Calculated properties

- O vacancy close to the o-Hf₀.₅Zr₀.₅O₂(100)/a-Al₂O₃ heterointerface, 3.4 Å from interface 1 in a-Al₂O₃, coordinated by 3 Al: HSE06 hybrid DFT (remark: one site in one model; a metastable level; this method missed its lab check; includes rebonding) vertical charge transition level (+1 → 0, at the charge-+1 geometry) above the valence band edge of orthorhombic Hf₀.₅Zr₀.₅O₂ 5.60 eV, reorganisation energy released in charge state 0 after vertical charge transition from +1 1.68 eV, vertical charge transition level (0 → +1, at the charge-0 geometry) above the valence band edge of orthorhombic Hf₀.₅Zr₀.₅O₂ 1.82 eV, reorganisation energy released in charge state +1 after vertical charge transition from 0 2.10 eV, configuration-coordinate difference ΔQ between the +1 and 0 charge states 4.2 amu^½ Å